First-principles data

Mg2Cu [Fddd] by r2SCAN meta-GGA → plasma energy 5.75 eV, RMS Fermi velocity 8.97 ×10⁵ m/s, figure of merit ρ_0λ 14.0 ×10⁻¹⁶ Ω m², minimum unscreened plasma frequency 5.20 eV, largest principal plasma frequency 6.33 eV, ρλ product along the best axis 12.0 ×10⁻¹⁶ Ω m²
Cs2BeGeSe4 [Fddd] by r2SCAN+rVV10 → DOS-weighted average of E − E_VBM over occupied Se 4p states -1.72 eV
Cs6SrCl8 [R-3] by r2SCAN+rVV10 → energy separation between the two highest valence bands 0.00 eV
GaSb3Se6 [Cmc21] by r2SCAN+rVV10 shifted to the HSE06 gap → static refractive index n(0) 3.28, high-frequency dielectric constant ε_∞ 10.8, RI at 589 nm 4.31, birefringence Δn at long wavelengths 0.208, birefringence at a wavelength of 589 nm 0.539, direct absorption edge (α = 1 μm⁻¹) 1.63 eV
MgCr2Ir3 [P4/mmm] by r2SCAN meta-GGA → interband part of Im ε(ω) at a photon energy of 0.5 eV 95, interband part of Im ε(ω) at a photon energy of 0.75 eV 66, interband part of Im ε(ω) at a photon energy of 1 eV 62, interband part of Im ε(ω) at a photon energy of 1.25 eV 55, interband part of Im ε(ω) at a photon energy of 1.5 eV 43, interband part of Im ε(ω) at a photon energy of 2 eV 25
C17H17ClO4 [P-1] by r2SCAN+rVV10 shifted to the HSE06 gap → principal refractive index at 589 nm (axis inclined 48° to c) 1.61, 589 nm refractive index along an indicatrix axis inclined at 23° to a 1.89, principal refractive index at 589 nm (axis inclined 46° to c) 2.02
K4PuF10 [I4/m] by r2SCAN meta-GGA → DOS(E_F) (with SOC) 0.38 per eV per atom
La2CuZn3 [Pmm2] by r2SCAN meta-GGA → interband part of Im ε(ω) at a photon energy of 0.5 eV 88, interband part of Im ε(ω) at a photon energy of 0.75 eV 52, interband part of Im ε(ω) at a photon energy of 1 eV 39, interband part of Im ε(ω) at a photon energy of 1.25 eV 34, interband part of Im ε(ω) at a photon energy of 1.5 eV 26, interband part of Im ε(ω) at a photon energy of 2 eV 13
Ti4Ni2C [Fd-3m] by r2SCAN meta-GGA → ΔH_f -0.6 eV atom⁻¹
C2H8N10 [P21/c] by r2SCAN+rVV10 shifted to the HSE06 gap → 589 nm refractive index along an indicatrix axis inclined at 12° to a 1.51, principal refractive index at 589 nm (axis inclined 18° to c) 1.79, RI at 589 nm (along b) 1.83
Cu4AgSb [F-43m] by r2SCAN meta-GGA → nearest-neighbour Cu–Cu distance 2.47 Å, Cu–Ag nearest-neighbor distance 2.91 Å, Cu–Sb nearest-neighbor distance 2.91 Å
CsRh(SeO4)2 [P-3] by r2SCAN meta-GGA → density of states effective mass for electrons 13 m_e, effective DOS N_c (T = 300 K) 1.2e+21 per cm³, spacing of the two lowest CBs 0.05 eV, hole mass 21 m_e, m*_DOS,h 25 m_e, effective density of states in the valence band at 300 K 3.1e+21 per cm³
Li3Sc3HfSe8 [R-3m] by r2SCAN meta-GGA → theoretical minimum direct band gap 1.29 eV, theoretical E_gap with SO coupling 1.13 eV
NiCu5Al2 [Pbam] by r2SCAN meta-GGA → V/N 12 Å^3/atom
Ta2VFe5B2 [P4/mbm] by r2SCAN meta-GGA → average Ta Bader charge 1.31 e, average V Bader charge 0.94 e, average Fe Bader charge -0.40 e, average B Bader charge -0.78 e
TiFeNiSn [F-43m] by r2SCAN meta-GGA → avg. Bader vol. (Ti) 10.2 Å³, avg. Bader vol. (Fe) 14.1 Å³, avg. Bader vol. (Ni) 14.3 Å³, avg. Bader vol. (Sn) 18.3 Å³
Fr2NiI5 [I4mm] by r2SCAN+U+rVV10 → theoretical minimum direct band gap 0.27 eV, theoretical E_gap with SO coupling 0.00 eV
CoTeSe2 [C2/m] by r2SCAN meta-GGA → resistivity–mean free path product along the worst axis 42.3 ×10⁻¹⁶ Ω m²
VWMo [I4mm] by r2SCAN meta-GGA → modulus of rigidity (G) 115 GPa, elastic modulus 301 GPa, Poisson ratio 0.31, ρ 12.3 g cm⁻³, bulk modulus of elasticity 265 GPa, universal anisotropy factor A_U 0.30
β-Y2Si2O7 [C2/m] by r2SCAN meta-GGA → stiffness coefficient c44 79.8 GPa, stiffness coefficient c55 85.7 GPa, stiffness coefficient c66 53.9 GPa, stiffness coefficient c15 -21.1 GPa, stiffness coefficient c25 41.2 GPa, stiffness coefficient c35 14.1 GPa
Co3Ni [P4/mmm] by r2SCAN meta-GGA → interband part of Im ε(ω) at a photon energy of 3 eV 16, interband part of Im ε(ω) at a photon energy of 5 eV 4.0
Ca3Mn3(AsO4)4 [P21/c] by r2SCAN+U → total magnetic moment per atom 0.0 μB per atom
BaSm2Se4 [Pnma] by HSE06 hybrid DFT (remark: 4f levels left out) → theoretical band gap E_g 2.1 eV
RbNi(CO3)2 [C2/c] by r2SCAN+U → Ni NQCC (absolute value) 16.4 MHz, highest ν_NQR(Ni) 8.22 MHz, principal component of the electric field gradient at the carbon site 2.79 ×10²¹ V/m², asymmetry parameter η of the C EFG tensor 0.04
Sr2Pd3CuGa4 [P-4m2] by r2SCAN meta-GGA → spectral reflectance R(λ) at 450 nm 63 %, spectral reflectance R(λ) at 550 nm 70 %, spectral reflectance R(λ) at 633 nm 74 %, spectral reflectance R(λ) at 650 nm 74 %
Fe2Co3 [I4/mmm] by r2SCAN meta-GGA → average Fe Bader charge 0.26 e, average Co Bader charge -0.18 e
Sr3LaIr8 [R3m] by r2SCAN meta-GGA → nearest-neighbour Ir–Ir distance 2.71 Å, Sr–Ir nearest-neighbor distance 3.17 Å, La–Ir nearest-neighbor distance 3.18 Å
Ag7Al2 [P-3m1] by r2SCAN meta-GGA → bare Drude plasma energy 8.54 eV, lowest bare plasma energy over all polarisations 8.16 eV, −Re(ε)/Im(ε) at a wavelength of 633 nm 8.0, solar energy absorption of an opaque layer 17 %, luminous transmittance T_lum for a 10 nm thin film 66 %, bandwidth of hyperbolic dispersion 0.00 eV
KNaMnCl4 [P21/m] by r2SCAN+U+rVV10 → CBM effective mass 0.64 m_e
WNi4Ru [Cmmm] by r2SCAN meta-GGA → principal component of the electric field gradient at the tungsten site 2.24 ×10²¹ V/m², asymmetry parameter η of the W EFG tensor 0.66, principal component of the electric field gradient at the ruthenium site -2.22 ×10²¹ V/m², asymmetry parameter η of the Ru EFG tensor 0.05, Ru NQCC (absolute value) 24.7 MHz, highest ν_NQR(Ru) 7.42 MHz
Sr4InP [C2/c] by r2SCAN meta-GGA → fractional change in magnetic moment per fractional change in volume -0.57, bulk modulus of elasticity 21.9 GPa
lanthanum aluminate [Cmcm] by r2SCAN meta-GGA → ΔH_f -3.6 eV atom⁻¹; vs expt.: La2Al2O6 (R-3c): formation enthalpy = -3588 kJ/mol, or -3.7185 eV/atom (298 K)